First-principles data

bare (110)-oriented tungsten surface, surface W atom (bonded to 10 W, and to Ru of the adsorbate; 0.1 Å above the adsorbate-free surface's top heavy atom) beside the adsorbed product of the step Ru(dmbd)(CO)3 → Ru(dmbd)(CO)2* + CO* (dmbd = 2,3-dimethylbutadiene), at a coverage of 0.88/nm² by PBEsol ΔSCF on r²SCAN+rVV10 geometries (remark: its lab check passed, but had no case like this; the product may have lower forms) => binding energy of the W 4f7/2 photoemission line (zero at the Fermi level, calibrated using one measured line) 31.43 eV, ΔEB(W 4f7/2) relative to the substrate line 0.04 eV